First-principles data

compound, symmetry, system, functional, remark, result
"thermal ALD of Mo3Si on Si-terminated Mo3Si(110) from MoH2Cp2, then SiH2Cl2", -, "doses: 10 Pa for 2 s then 100 Pa for 10 s, with 5 s purges", a mean-field microkinetic model on optB88-vdW//rev-vdW-DF2 (worse than guessing on published processes), "this model missed its lab check; growth from the precursor alone may be false; the model has no sink for the precursor's carbon, so any that stays limits growth; some by-products' volatility is assumed; no growth of Mo3Si, with solid SiC favoured; that may be false, as this functional puts deposition too far uphill", net areal density of Mo atoms added per cycle at 100 °C 0.00 atoms/nm²; net areal density of Si atoms added per cycle at 100 °C 0.00 atoms/nm²; net areal density of Mo atoms added per cycle at 200 °C 0.00 atoms/nm²; net areal density of Si atoms added per cycle at 200 °C 0.00 atoms/nm²; net areal density of Mo atoms added per cycle at 300 °C 0.00 atoms/nm²; net areal density of Si atoms added per cycle at 300 °C 0.00 atoms/nm²
an isolated pair of neutral Sc and Re atoms, -, "lowest electronic state found, spin-unrestricted", scalar-relativistic r2SCAN, -, expectation value of the S² operator with the atoms 0.7 Å apart 0.00; expectation value of the S² operator with the atoms 0.8 Å apart 0.00; expectation value of the S² operator with the atoms 0.9 Å apart 0.00; expectation value of the S² operator with the atoms 1 Å apart 0.00; expectation value of the S² operator with the atoms 1.1 Å apart 0.00; expectation value of the S² operator with the atoms 1.2 Å apart 0.00
Si_Al substitution at the CSL Σ7 (321)[-111] symmetric tilt boundary in NiAl (CsCl structure), -, 1 solute atom per 0.92 nm², r²SCAN, not checked against measurements, "free-surface minus interface segregation energy per solute atom (Rice-Wang, negative = embrittling), with the solute at its as-cleaved surface site 0.19 eV; segregation-induced change in ideal work of fracture per unit area, solute staying at its as-cleaved site 0.03 J m⁻²; surface binding energy of the solute with respect to a substitutional site in bulk NiAl, solute left in place on cleavage, negative for binding -0.35 eV"
rearranged form of amorphous SiO2 with F, -, "one impact of a neutral 35 eV Ar atom, incident along the normal, on a line that passes 0.56 Å from F 1.4 Å below the top and 0.92 Å from Si 2.3 Å below the top, slab at 0 K, at the moment of the greatest force on the projectile", PBEsol on r2SCAN geometries, "not checked against measurements; one trajectory, not a mean; a learned potential made the glass", potential energy referenced to the undisturbed surface and a distant projectile 11.01 eV
the gas-phase dissociation TiCl4(PMe3) → TiCl3(PMe3) + Cl, -, -, B2GP-PLYP-D3(BJ)//ωB97X-D3(BJ), not checked against measurements, D_0 3.44 eV
α-Al2O3, R-3c, interstitial Cr, r2SCAN with HSE06 band edges, a lower state may be missing; the guest may have taken a host atom's site; an unsure finite-size correction; such peaks were too low in GaN, "Eem (radiative e⁻ capture, initial charge +3) 1.75 eV"
"monoclinic ZrO2(-111), hydroxylated (4.5 bridging OH per nm²)", -, "reaction O-H* + HfCp(NMe2)3 → O-Hf(C5H5)(NMe2)2* + HNMe2 (HfCp(NMe2)3 = (cyclopentadienyl)tris(dimethylamido)hafnium), 1.33 nm² surface unit cell", r2SCAN+rVV10, not checked against measurements, reaction energy from the separated reactants to the adsorbed products -4.14 eV; overall energy change of reaction from isolated reactants to isolated products -2.75 eV; desorption energy E_des of the gas-phase product 1.38 eV
Ir, Fm-3m, "free-standing 0.68 nm thick (110) film, 5 atomic layers, with 9.5 O atoms/nm² adsorbed in an ordered layer on the top face", PBEsol on rescaled r2SCAN geometries, this method missed its lab check on elements' work functions, average work function of the top and bottom surfaces 6.04 eV
GaN(0001) (0.75 ML OH and 0.25 ML H2O filling the Ga top sites) + 1.0 HF adsorbed per nm², -, surface unit cell of 1.05 nm², RPBE//r2SCAN+rVV10, the polar slab has an unscreened field; the starting surface has a lower form, "shift of the vacuum level from the unmodified surface, relative to the potential deep in the slab 0.10 eV"
amorphous In-Ga-Zn oxide (In:Ga:Zn = 2:1:1), -, "O atom (bonded to 3 In and 1 Ga; 3.80 Å from the defect) at an O vacancy holding one H (charge +1; as H on metal; the missing O was bonded to 3 In and 1 Zn; nearest metals In at 1.9 Å, In at 2.2 Å, In at 2.3 Å, Ga at 3.5 Å and Zn at 3.5 Å)", HSE06 on r2SCAN geometries, such values missed their lab check; a learned potential made the glass; includes a lasting rearrangement of the glass, ¹⁷O quadrupole coupling constant (C_Q) -1.32 MHz
a shorted capacitor of polar (Pca21) Hf0.5Zr0.5O2 (001) between Mo(110) electrodes, -, "8 cation planes thick, ordered alloy, bcc Mo strained to fit the film, abrupt single-domain model, polarization counted from cubic fluorite, with 1/2 O removed and 1/2 N added for each outermost cation at its top interface, polarized away from the top interface", r2SCAN+rVV10, not checked against measurements, top-interface CBO shift from the stoichiometric-interface value -0.12 eV
gas-phase dissociative ionization e⁻ + RuCpCl → RuCl⁺ + Cp + 2 e⁻, -, -, PBE0-D3(BJ)//ωB97X-D3(BJ), not checked against measurements, minimum energy thermochemically required for the reaction at 0 K 12.42 eV